First-principles data

Crystal; Symmetry; Case; Method; Remark; Result
RuAl; Pm-3m; in compression along [100], other stresses relaxed; r2SCAN; "the structure may change to another form before the highest stress; past the first instability in r2SCAN"; "strain energy (at 19.5% compressive strain) 700.0 meV/atom; strain energy (at 20% compressive strain) 741.7 meV/atom; strain energy (at 22% compressive strain) 920.3 meV/atom; strain energy (at 24% compressive strain) 1126.5 meV/atom; strain energy (at 26% compressive strain) 1374.6 meV/atom; strain energy (at 28% compressive strain) 1676.9 meV/atom"
InP; F-43m, cubic; in tension along [111], other stresses relaxed; r2SCAN; -; "strain energy (at 15% tensile strain) 171.9 meV/atom; strain energy (at 16.4% tensile strain) 198.9 meV/atom; strain energy (at 17.5% tensile strain) 220.4 meV/atom; strain energy (at 18.8% tensile strain) 244.3 meV/atom; strain energy (at 20% tensile strain) 267.2 meV/atom"
NiAl; Pm-3m; in tension along [211], other stresses relaxed; r2SCAN; -; "strain energy (at 1% tensile strain) 0.8 meV/atom; strain energy (at 2.5% tensile strain) 4.5 meV/atom; strain energy (at 5% tensile strain) 16.5 meV/atom; strain energy (at 7.5% tensile strain) 34.0 meV/atom; strain energy (at 10% tensile strain) 54.7 meV/atom; strain energy (at 12.5% tensile strain) 78.0 meV/atom"
Rh; Fm-3m, cubic; in uniaxial strain normal to (111), lateral lattice held; r2SCAN; run without spin, though a magnetic state lies lower at the highest stress; "strain energy (at 1.2% tensile strain) 3.2 meV/atom; strain energy (at 3% tensile strain) 19.1 meV/atom; strain energy (at 6% tensile strain) 70.1 meV/atom; strain energy (at 9% tensile strain) 144.0 meV/atom"
Si; Fd-3m, cubic; ordered alloy with germanium at a site fraction x = 1/8 on the silicon sublattice, neutral Si7Ge cell of symmetry P-43m, in shear on (111) along [11-2], other stresses relaxed; r2SCAN; -; "strain energy (at 42% shear strain) 373.1 meV/atom; strain energy (at 45.5% shear strain) 413.2 meV/atom"
GaAs; F-43m; ordered alloy with S on 1 of 8 As sites, neutral Ga8As7S cell of symmetry F-43m, in tension along [111], other stresses relaxed; r2SCAN; -; "strain energy (at 1% tensile strain) 0.7 meV/atom; strain energy (at 2.5% tensile strain) 4.4 meV/atom; strain energy (at 5% tensile strain) 17.0 meV/atom; strain energy (at 7.5% tensile strain) 37.8 meV/atom; strain energy (at 10% tensile strain) 65.3 meV/atom; strain energy (at 11.2% tensile strain) 80.9 meV/atom"
Al; Fm-3m, cubic; in shear on (111) along [11-2], other stresses relaxed; r2SCAN; -; "strain energy (at 1.4% shear strain) 0.4 meV/atom; strain energy (at 3.5% shear strain) 2.4 meV/atom; strain energy (at 7% shear strain) 9.4 meV/atom; strain energy (at 10.5% shear strain) 19.9 meV/atom; strain energy (at 14% shear strain) 32.5 meV/atom"
AlN; P63mc, hexagonal; ordered alloy with yttrium at a site fraction x = 1/6 on the aluminum sublattice, wurtzite structure, neutral Al5YN6 cell of symmetry P31m, in tension along [0001], other stresses relaxed; r2SCAN; -; "strain energy (at 1% tensile strain) 1.0 meV/atom; strain energy (at 2.5% tensile strain) 6.4 meV/atom; strain energy (at 5% tensile strain) 25.4 meV/atom; strain energy (at 7.5% tensile strain) 56.5 meV/atom; strain energy (at 10% tensile strain) 98.3 meV/atom; strain energy (at 12.5% tensile strain) 148.9 meV/atom"
C; Fd-3m, cubic; in tension along [221], other stresses relaxed; r2SCAN; -; "strain energy (at 13.8% tensile strain) 281.9 meV/atom; strain energy (at 14.4% tensile strain) 301.3 meV/atom; strain energy (at 15% tensile strain) 320.5 meV/atom"
MoSi2; I4/mmm, tetragonal; C11b structure, in tension along [001], other stresses relaxed; r2SCAN; past the first instability in r2SCAN; "strain energy (at 10% tensile strain) 155.2 meV/atom; strain energy (at 12.5% tensile strain) 223.0 meV/atom; strain energy (at 15% tensile strain) 295.6 meV/atom; strain energy (at 17.5% tensile strain) 370.5 meV/atom; strain energy (at 20% tensile strain) 445.4 meV/atom; strain energy (at 22.5% tensile strain) 518.3 meV/atom"
Au; Fm-3m; in tension along [111], other stresses relaxed; r2SCAN; past the first instability in r2SCAN; "strain energy (at 18.8% tensile strain) 99.0 meV/atom; strain energy (at 20% tensile strain) 107.9 meV/atom"
Ga2O3; C2/m, monoclinic; β-gallia-type structure, axes b < c < a, β = 104°, in shear on (100) along [010], other stresses relaxed; r2SCAN; -; "strain energy (at 1.4% shear strain) 0.7 meV/atom; strain energy (at 3.5% shear strain) 4.2 meV/atom; strain energy (at 7% shear strain) 16.6 meV/atom; strain energy (at 10.5% shear strain) 37.2 meV/atom; strain energy (at 12.2% shear strain) 50.2 meV/atom; strain energy (at 14% shear strain) 65.2 meV/atom"